First-principles data

crystal, space group, system, functional, remark, result
cubic diamond (C), -, "complex formed by Be on a lattice site and As on a lattice site (BeC–AsC), in its lowest form at each charge", HSE06, -, lowest principal value of the elastic dipole (positive if it expands the crystal) (charge 0) 22.4 eV; middle principal value of the elastic dipole (positive if it expands the crystal) (charge 0) 44.6 eV; highest principal value of the elastic dipole (positive if it expands the crystal) (charge 0) 44.6 eV
m-HfO₂, -, "complex formed by a Cu interstitial and substitutional Zr on the Hf site (Cuᵢ–Zr_Hf), in its lowest form at each charge", r2SCAN, not checked against measurements, "relaxation volume (charge -1, Fermi level at the valence band top) 13.4 Å³; relaxation volume (charge -1, Fermi level at the conduction band bottom) 12.5 Å³; slope of the formation energy with tensile biaxial strain in the (001) plane (charge -1, Fermi level at the valence band top) -205 meV/%; slope of the formation energy with tensile strain under uniaxial stress along [100] (charge -1, Fermi level at the valence band top) -149 meV/%"
"oxidation of the Si-Ge bond of Si(GeH₃)₃-GeH₃, a molecular model of SiGe, by CH₃C(O)OOH with HF in aqueous solution", -, "3 further explicit waters, etchant at 1 mol/L, its parts already together, one-step oxidation", ωB97M-V/SMD//B3LYP-D4, this method missed its lab check, "Gibbs energy of the reactant complex relative to the separated reactants (25 °C) 24.1 kJ/mol; Gibbs energy of the transition state relative to the separated reactants (Si-O forms, Ge-O forms, Si-Ge breaks, O-O breaks and 3 H transfers, 25 °C) 125.6 kJ/mol; Gibbs energy of the product complex relative to the separated reactants (25 °C) -387.3 kJ/mol"
rutile GeO2 (P42/mnm) with H on 1.04% of the O sites (7.5×10²⁰ cm⁻³), -, "periodic array of neutral dopants, at the undoped r2SCAN lattice, no spin-orbit coupling", TASK on r2SCAN geometries, not checked against measurements; the Fermi level is uncertain, Fermi level above the conduction band edge 0.595 eV
gaseous Mg(allyl)2, -, name: bis(allyl)magnesium, binary-encounter-Bethe (BEB) theory on Hartree-Fock orbitals with an ωB97M-V threshold, this method missed its lab check, peak total electron-impact ionization cross section 18.0 Å²
non-crystalline In-Zn oxide of metal composition In:Zn = 1:1, -, "O atom (neighbours Zn at 1.95 Å (which has 4 O), Zn at 1.96 Å (4 O), In at 2.10 Å (3 O), In at 2.51 Å (5 O); 2.86 Å from the defect) at an O vacancy (charge 0; the missing O was bonded to 1 In and 2 Zn; nearest metals In at 1.2 Å, Zn at 1.8 Å, Zn at 1.8 Å, In at 3.4 Å and Zn at 3.5 Å), 1 eV broadening, energy scale calibrated to ZnO's measured peak", r2SCAN with a full core hole, not checked against measurements; a learned potential made the glass, peak cross-section of the O K-edge absorption (1st of 5 peaks) 1.05 Mb; peak cross-section of the O K-edge absorption (2nd of 5 peaks) 0.77 Mb; peak cross-section of the O K-edge absorption (3rd of 5 peaks) 0.75 Mb; peak cross-section of the O K-edge absorption (4th of 5 peaks) 0.45 Mb; peak cross-section of the O K-edge absorption (5th of 5 peaks) 0.44 Mb
reaction of [Rh(H₂O)₆]³⁺ with NO₃⁻ in water to give [Rh(NO₃)(H₂O)₅]²⁺ and H₂O, -, "ligand, in any protonation state: nitrate", PBE0-D3(BJ)/SMD//B3LYP-D4 with 12 explicit outer waters, the same calculation in ωB97M-V/SMD missed its lab check; the method's mean absolute error on like measurements is 3.3 log units, log10 of the binding constant at 25 °C 1.9
amorphous Ga₂O₃ (a-Ga₂O₃), -, "Ga atom (with a share of the trapped electrons; neighbours O at 1.90, 1.91, 1.93 and 2.21 Å; nearest metal Ga at 2.48 Å; 1.76 Å from the defect) at an O vacancy with one H 2.6 Å away (charge -1; as H on metal; the missing O was bonded to 4 Ga; the metals nearest to the vacant site are Ga at 1.5 Å, Ga at 1.8 Å, Ga at 2.3 Å, Ga at 2.3 Å and Ga at 3.3 Å)", LAK ΔSCF on r2SCAN geometries, "not checked against measurements; a learned potential made the glass; metals trap two of the electrons; without the cell's charged background, about 0.2 eV higher per unit of positive charge", core-level Ga 2p binding-energy shift (relative to its element's mean in the defect-free film) -0.72 eV
"fluorinated monoclinic ZrO2(-111), with 18.0 F per nm²", -, "ligand transfer F* + In(CH3)3 → CH3* + InF(CH3)2, which hands CH3 to a top Zr atom (originally bonded to 5 F and 3 O), 1.33 nm² cell", r2SCAN+rVV10, "the starting site has a lower form; the surface is metastable, as it has a lower form", Bader charge of the reacting Zr atom at the transition state 2.73 e; Bader charge of the reacting F atom at the transition state -0.73 e; Bader charge of the reacting In atom at the transition state 1.36 e; Bader charge of the reacting C atom at the transition state -0.51 e
reaction SiH3CH3* → CH3* + SiH3* on Si-terminated NbSi2(10-12) precovered with 7.8 CH3 per nm², -, 1.53 nm² cell, optB88-vdW//rev-vdW-DF2, "the same calculation in rev-vdW-DF2 missed its lab check on clean surfaces' barriers; the barrier may be far too high, as the path may not begin at the reactant's lowest pose; the surface itself rearranges; the layer rearranges into a higher form than its reference, and a lower one may exist; may include a further rebuilding of the surface; the clean surface was searched harder than the layer; only an estimate, as no saddle converged; it binds differently on the clean surface", "energy of the transition state less that on the clean surface, both relative to the gas 0.85 eV"
Co(CO)2 adsorbed on Al/Co-terminated CoAl(110) precovered with 6.6 Al(CH3) per nm², -, 0.91 nm² cell, RPBE//rev-vdW-DF2, "the same calculation in rev-vdW-DF2 missed its lab check on clean surfaces; the layer rearranges into a higher form than its reference, and a lower one may exist; an adsorbed state may be short-lived; a ligand is bound by another atom than usual", change in adsorption energy from the clean surface (positive if weaker) 0.97 eV
amorphous InGaZnO₄ (a-InGaZnO₄), -, "O atom (bonded to 1 In and 3 Zn; 2.80 Å from the defect) at an O vacancy holding one H (charge -1; as H on metal; the missing O was bonded to 3 In and 1 Zn; nearest metals In at 1.7 Å, Zn at 1.7 Å, In at 2.1 Å, In at 2.5 Å and Ga at 3.6 Å)", HSE06 on r2SCAN geometries, "such values missed their lab check; a learned potential made the glass; it may ionize in a larger cell; metals trap two of the electrons, and in HSE06 such forms are almost never as stable as charge +1", quadrupole coupling C_Q of ¹⁷O 3.30 MHz
NH₃_ads + F_ads → NH₂_ads + HF_ads on the Al-terminated D023-ZrAl₃(110) surface, -, -, RPBE//rev-vdW-DF2, not checked against measurements, reaction energy (each species adsorbed separately) 0.99 eV
amorphous In-Zn oxide (In:Zn = 5:1), -, "O atom (bonded to 3 In and 1 Zn; 2.61 Å from the defect) at an O vacancy (charge +2; the missing O was bonded to 2 In and 1 Zn; nearest metals Zn at 2.1 Å, In at 2.5 Å, In at 2.5 Å, Zn at 2.6 Å and In at 3.4 Å)", LAK on r2SCAN geometries, such values missed their lab check; a learned potential made the glass, quadrupole coupling C_Q of ¹⁷O 1.65 MHz
ionization equilibrium [La(C₂O₄)(H₂O)₇]⁺ ⇌ H⁺ + [La(C₂O₄)(OH)(H₂O)₅] + H₂O in aqueous media, -, "ligand, in any protonation state: oxalate", ωB97M-V/SMD//B3LYP-D4 with no outer waters and a literature proton hydration energy, this method missed its lab check; the method's mean absolute error on like measurements is 4.1 log units, pKa at 25 °C 13.1; standard Gibbs energy of reaction at 25 °C 75.0 kJ/mol
W, Im3̄m, "atomic nitrogen adsorbed on the (110) surface, unreconstructed, with the step along [1-11], on the vicinal (5 4 -1) surface with terraces 11.6 Å wide, one N per 8.2 Å of step, with N at the step, bonded to 1 W of the step's edge and 2 W of the terrace", PBEsol, -, height above the unrelaxed step edge 1.06 Å; offset from the unrelaxed step edge towards the lower terrace -1.66 Å; shortest N-W distance 1.97 Å
the reaction AlH3(N(CH3)3)* → AlH3* + N(CH3)3* on Rh(111) precovered with 11.9 Al per nm², -, 1.01 nm² cell, harmonic transition-state theory on optB88-vdW//rev-vdW-DF2, "the same calculation in rev-vdW-DF2 missed its lab check on clean surfaces' barriers; the barrier may be too high, as the path starts above the reactants' lowest state; the saddle has no imaginary mode on a rigid slab; the surface itself rearranges; the layer rearranges into a higher form than its reference, and a lower one may exist; the search may have missed a lower arrangement of the layer; the saddle is mainly another motion than the bond's breaking; may be too fast, as any rise to the separated fragments isn't counted; further bonds break past the saddle", log10 of the forward rate constant in s⁻¹ (200 °C) 6.3; log10 of the forward rate constant in s⁻¹ (300 °C) 7.3; log10 of the forward rate constant in s⁻¹ (400 °C) 8.0; log10 of the reaction probability per collision from the gas (300 °C) 0.0
"second saddle point on the aqueous HF₂⁻/NH₄⁺ cleavage path of the Si-Ge bond of Si(GeH₃)₃-GeH₃ (cluster model of SiGe), HF₂⁻ attacking", -, "3 further explicit waters, etchant at 1 mol/L, its parts already together, direct path with no adduct; at this point: H transfer", ωB97M-V/SMD//B3LYP-D4, -, Si-Ge Wiberg bond order (bond to the leaving group) 0.04; intrinsic atomic orbital charge on the central Si 0.63 e; intrinsic atomic orbital charge on the leaving Ge -0.07 e
Ni₂Si, Pnma, "random distribution of silicon vacancies, 12.0 per 100 lattice sites, or 36% of the Si sites, begun with parallel moments", PBEsol, the lattice partly rebuilt itself on relaxing; not fully relaxed, density 7.75 g/cm³; volume change from the perfect crystal with as many sites (uncertain by 0.5 points or more) -8.7 %
Mg replacing Si at the CoSi₂(111)/graphene-bilayer coincidence interface (Si-terminated CoSi₂), -, "one solute atom per 1.10 nm², matched at 3:7 surface cells, rotated by 10.9°, graphene strained by 0.1% and 0.1%", rev-vdW-DF2, "the same calculation in r2SCAN missed its lab check; an idealized interface, with no sites tried inside the graphene", Rice-Wang change in the work of separation per solute atom (negative if embrittling) (solute on the graphene fracture surface) 2.45 eV
"Mo(110), with half a layer of O in threefold hollows (2×1)", -, "surface O atom (bonded to 3 Mo, and to Zr of the adsorbate; 0.2 Å above the adsorbate-free surface's top heavy atom; one of 2 alike) beside reacted Zr(NEtMe)4 (split into C9H24N3Zr (on Mo and O) and C3H8N (on Mo)), coverage 0.55 per nm²", RPBE ΔSCF on r2SCAN+rVV10 geometries, "its lab check passed, but had no case like this; other products may be lower", "core-level O 1s binding energy (from the Fermi level, calibrated to one measured line) 530.50 eV"
"N₂ on the bare In₂O₃(111) surface, bixbyite structure", -, "coverage 0.56 per nm², intact", r2SCAN+rVV10 in VASP, -, adsorption energy (negative if bound) -0.24 eV
"Si₃N₄(101̄0) (β), bare then modified, 2 N ⟶ 3 O at 3.0 nm⁻²", -, "recoil ejection of Si from the surface, kick along the outward normal to the Si atom, which has 2 Si-N and 2 Si-O bonds to the surface and lies 0.88 Å below the highest atom, 1.32 nm² cell at 0 K, one trajectory after a recoil of 21.42 eV", r2SCAN molecular dynamics, -, gain in potential energy (at 4.55 fs) 3.08 eV; gain in potential energy (at 9.68 fs) 6.05 eV; gain in potential energy (at 14.29 fs) 6.95 eV; gain in potential energy (at 20.15 fs) 8.76 eV; gain in potential energy (at 26.53 fs) 11.07 eV; gain in potential energy (at 32.64 fs) 12.89 eV
orthorhombic Hf0.5Zr0.5O2 between TiN(111) electrodes with 5.6 more O per nm², -, N atom (bonded to 1 Si at 1.86 Å and 5 Ti at 2.10 to 2.45 Å; bonded to the added Si; 0.9 Å into the electrode from the electrode's outer plane that the polarization points towards) at Si on Ti's site (in the electrode's outer plane that the polarization points towards) in a stack, LAK ΔSCF on r2SCAN geometries, atoms' shifts narrowly missed their lab check; one small model of the interface; the oxide has a head-to-head domain wall, "core-level N 1s binding energy (from the Fermi level, calibrated to one measured line) 397.50 eV; core-level N 1s binding-energy shift (relative to the mean line inside the electrode without the defect) 0.60 eV"